IrNiSi4 (space group C2/m) by PBE => density of electronic states g(E) within roughly 0.4 eV on either side of the Fermi level 0.235 states/eV per atom
Nb2AlC MAX phase (space group P63/mmc) by r²SCAN (remark: doubtful: it includes the strain energy of another functional's geometry) => formation enthalpy -0.63 eV/atom
MgZnSi2O6 (space group R3), Ga dopant on a Si site (Ga_Si) (site 2 of 2), 25% Ga doping by PBE => lattice parameter a 4.877 Å, c-axis lattice parameter 13.89 Å, average of the 6 shortest interatomic distances from the doping site 1.971 Å, relative change in mean atomic volume 3.660 %
Bi2RuFeO6 (space group R3) by SCAN => total magnetic moment per atom 0.49 μB per atom